- monoclinic GeC2Si3N8 (space group No. 6): LDA hole mass (harmonic mean over directions) 1.039 m_e
- Tl2O (space group R-3m): r2SCAN (remark: doubtful) hole mass (harmonic mean over directions) 0.269 m_e
- rhombohedral Y2Al5InN8 (space group No. 166): PBEsol hole mass (harmonic mean over directions) 0.663 m_e, highest zone-centre vibration of the computed cell 713.1 cm⁻¹
- cubic BaSrZrTiO6 (space group No. 216): r2SCAN (remark: doubtful) hole mass (harmonic mean over directions) 1.217 m_e
- hexagonal MoSeTe (space group No. 186): LDA hole mass (harmonic mean over directions) 1.177 m_e
- InGaS2 (space group P-3m1), sheet, 3 layers: PBE+D3(BJ) hole mass (harmonic mean over directions) 3.737 m_e
- monoclinic WMo3Te3S2Se3 (space group No. 6): r2SCAN+rVV10 hole mass (harmonic mean over directions) 1.123 m_e, energy of mixing from WMo3S5Se3 and WMo3Te5Se3 in the Pm structure 17.67 meV/atom
- tetragonal AuBr (space group No. 138), ultrathin sheet, thickness of 4 layers: r2SCAN+D3(BJ) (remark: doubtful) hole mass (harmonic mean over directions) 0.491 m_e
- 3R-MoS2 (space group R3m), sheet, 2 layers: rSCAN hole mass (harmonic mean over directions) 0.929 m_e
- CdGeBr6, ultrathin sheet: PBEsol (remark: doubtful) hole mass (harmonic mean over directions) 1.523 m_e
- monoclinic Sn3SiO8 (space group No. 5): PBE (remark: doubtful) hole mass (harmonic mean over directions) 6.438 m_e
- triclinic Na6B2Se5S (space group No. 1): PBEsol (remark: doubtful) hole mass (harmonic mean over directions) 1.488 m_e
- MoWSe3Te, ultrathin sheet: PBE hole mass (harmonic mean over directions) 0.541 m_e
- monoclinic SnGe3Se2Te2 (space group No. 8): r2SCAN (remark: doubtful) hole mass (harmonic mean over directions) 0.066 m_e
- rhombohedral Cs4SnGeCl12 (space group No. 166): PBEsol (remark: doubtful) hole mass (harmonic mean over directions) 2.170 m_e
- orthorhombic MgTa2O6 (space group No. 38): r2SCAN (remark: doubtful) hole mass (harmonic mean over directions) 3.165 m_e
- PbHgTe2 (space group R3m): PBE+D3(BJ) (remark: doubtful: the gap is so narrow that the bands may be inverted) hole mass (harmonic mean over directions) 0.326 m_e
- orthorhombic Li2TeO4 (space group No. 63): r2SCAN (remark: doubtful) hole mass (harmonic mean over directions) 2.273 m_e
- monoclinic Ga2TeSe (space group No. 8): GLLB-SC hole mass (harmonic mean over directions) 0.349 m_e
- triclinic BeAgGaS3 (space group No. 2): PBE hole mass (harmonic mean over directions) 1.422 m_e
- monoclinic HfGeO4 (space group No. 13): WC (remark: doubtful) hole mass (harmonic mean over directions) 2.656 m_e
- tetragonal MgSn3O4 (space group No. 107): PBE+D3(BJ) (remark: doubtful) hole mass (harmonic mean over directions) 1.176 m_e
- tetragonal MoW3S12 (space group No. 75): TPSS hole mass (harmonic mean over directions) 1.669 m_e
- tetragonal Sr4HfZrSn2O12 (space group No. 87): PBEsol hole mass (harmonic mean over directions) 1.116 m_e, energy of mixing from Sr2HfSnO6 and Sr2ZrSnO6 in the P4/m structure 0.088 meV/atom
- trigonal Hf3S3TeSe2 (space group No. 157): PBE+D3(BJ) (remark: doubtful: the gap is so narrow that the bands may be inverted) hole mass (harmonic mean over directions) 0.258 m_e
- orthorhombic Y4SeSTe4 (space group No. 44): PBE hole mass (harmonic mean over directions) 0.232 m_e, energy of mixing from Y2SeTe2 and Y2STe2 in the P-6m2 structure -1.536 meV/atom
- Al2In2GaP3As2 (space group Pm): LDA hole mass (harmonic mean over directions) 0.213 m_e
- Cs2AgBi (space group Cmcm): PBE+D3(BJ) hole mass (harmonic mean over directions) 3.709 m_e
- monoclinic Sb2SeTe2 (space group No. 6), ultrathin sheet, thickness of 2 layers: LDA (remark: doubtful) hole mass (harmonic mean over directions) 0.211 m_e
- rhombohedral Si3Ge3N8 (space group No. 166): revPBE+D3 hole mass (harmonic mean over directions) 0.813 m_e
- trigonal Y3Lu2AlO9 (space group No. 157): r2SCAN hole mass (harmonic mean over directions) 1.158 m_e
- monoclinic Hf2SnS6 (space group No. 12), ultrathin sheet, 1 layer thick: PBE+D3(BJ) hole mass (harmonic mean over directions) 0.415 m_e